Calculated properties

r2SCAN+rVV10 predicts that the Ta<sub>5</sub>Ge<sub>3</sub> (110) (I4/mcm)/carbon (110) (Fd-3m) interface (remark: this method failed a lab check: work of separation) has a work of separation of 5.21 J/m². r2SCAN+rVV10 with HSE06 band edges predicts that nickel monosilicide (001) (Pnma) deposited on disilicon dinitride oxide (110) (Cmc2<sub>1</sub>) (remark: this method failed a lab check: a barrier's change between two metals on one substrate) has an electron barrier of 3.77 eV and a hole barrier of 2.88 eV. r2SCAN+rVV10 with HSE06 band edges predicts that a film of copper tantalum telluride (100) (P-43m) on Cu<sub>2</sub>HgSiTe<sub>4</sub> (001) (I-42m) has a valence offset (film less substrate) of -0.445 eV and a conduction offset (film less substrate) of 0.494 eV. r2SCAN+rVV10 with HSE06 band edges gives a film of xenon (111) (Fm-3m) on tantalum oxynitride (100) (P2<sub>1</sub>/c) a valence offset (film less substrate) of -0.483 eV and a conduction offset (film less substrate) of 3.41 eV. r2SCAN+rVV10 predicts that the CaMg<sub>2</sub>Bi<sub>2</sub> (10-11) (P-3m1)/barium tungstate (101) (I4<sub>1</sub>/a) interface, fit 2 has a work of separation of 0.601 J/m², a shortest distance across of 1.98 Å and an interface dipole of 2.06 eV. r2SCAN+rVV10 gives the gadolinium antimonide (100) (Fm-3m)/hafnium disulfide (0001) (P-3m1) interface a shortest distance across of 3.01 Å and an interface dipole of -1.09 eV. r2SCAN+rVV10 with HSE06 band edges predicts that Pm-3m Ti3AlN(110) on R-3m RbErS2(10-14) (remark: this method failed a lab check: a barrier's change between two metals on one substrate; 4f levels left out) has an electron barrier of 0.674 eV and a hole barrier of 2.49 eV. r2SCAN+rVV10 gives the copper (100) (Fm-3m)/gallium nitride (10-10) (P6<sub>3</sub>mc) interface, fit 2 (remark: this method failed a lab check: work of separation) a work of separation of 2.13 J/m². r2SCAN+rVV10 predicts that Fm-3m Ag(110) on P-4m2 AlInAs2(100) [zincblende (110)] (remark: this method failed a lab check: work of separation) has a work of separation of 1.28 J/m². r2SCAN+rVV10 with HSE06 band edges predicts that P63/mmc NbSe2(0001) on Fd-3m Si(111) (remark: this method failed a lab check: a barrier's change between two metals on one substrate) has an electron barrier of 0.187 eV and a hole barrier of 0.929 eV. HSE06+SOC gives the In<sub>0.25</sub>Al<sub>0.1875</sub>Ga<sub>0.5625</sub>As/Al<sub>0.25</sub>Ga<sub>0.75</sub>As<sub>0.75</sub>Sb<sub>0.25</sub> interface on a (001) GaAs substrate an electron barrier from the first layer into the second of 0.279 eV, a hole barrier from the first layer into the second of -0.277 eV, a theoretical first layer's gap of 1.26 eV and a theoretical second layer's gap of 1.27 eV. r2SCAN+rVV10 predicts that the Ba<sub>2</sub>NF (10-14) (R-3m)/barium tungstate (001) (I4<sub>1</sub>/a) interface has a work of separation of 0.656 J/m², a shortest distance across of 2.72 Å and an interface dipole of -0.934 eV. a dielectric-dependent hybrid+SOC gives Ca0.5Pb0.5SnO3/KTaO3 on PrScO3(001) (remark: this method failed a lab check: barrier for electrons) an electron barrier from the first layer into the second of -0.264 eV. r2SCAN+rVV10 predicts that the SrCaGe (100) (Pnma)/NaHoS<sub>2</sub> (0001) (R-3m) interface has a work of separation of 1.09 J/m², a shortest distance across of 2.74 Å and an interface dipole of 1.40 eV. r2SCAN+rVV10 predicts that the Pd<sub>5</sub>B<sub>2</sub> (100) (C2/c)/gallium phosphide (110) (F-43m) interface has a shortest distance across of 2.33 Å and an interface dipole of 0.0251 eV. DFT (r2SCAN) gives the interface between Hf<sub>3</sub>Ni and amorphous alumina (remark: a learned potential made the glass; this method failed a lab check: effective work function on HfO₂) an effective work function of 3.68 eV. r2SCAN+rVV10 gives the potassium arsenide (0001) (P6<sub>3</sub>/mmc)/gallium phosphate (10-10) (P3<sub>1</sub>21) interface, fit 2 a shortest distance across of 2.32 Å. r2SCAN+rVV10 with HSE06 band edges gives R-3m KYS2(0001) on Pm-3m BaSnO3(100), fit 3 a valence offset (film less substrate) of 2.02 eV and a conduction offset (film less substrate) of 2.69 eV. DFT (r2SCAN) gives RbInO<sub>2</sub> (R-3m, No. 166) a bulk modulus of 99 GPa. r2SCAN+rVV10 gives the nickel (100) (Fm-3m)/copper (100) (Fm-3m) interface, fit 2 a work of separation of 4.78 J/m², a shortest distance across of 2.48 Å and a contact potential of 0.403 eV. r2SCAN+rVV10 with HSE06 band edges gives Fm-3m Xe(100) on Fdd2 Ba3P4(010), fit 3 a valence offset (film less substrate) of -4.83 eV and a conduction offset (film less substrate) of 1.07 eV. r2SCAN+rVV10 gives the titanium (0001) (P6<sub>3</sub>/mmc)/SrZn<sub>2</sub>As<sub>2</sub> (0001) (P-3m1) interface, fit 2 a shortest distance across of 2.57 Å and an interface dipole of 1.15 eV. r2SCAN+rVV10 with HSE06 band edges predicts that a film of sodium telluride (110) (Fm-3m) on titanium dioxide (101) (I4<sub>1</sub>/amd) has a valence offset (film less substrate) of 2.72 eV and a conduction offset (film less substrate) of 1.85 eV. r2SCAN+rVV10 with HSE06 band edges gives Cu(111) on CaSnO3(001) (orthorhombic perovskite structure) an electron barrier of 0.940 eV.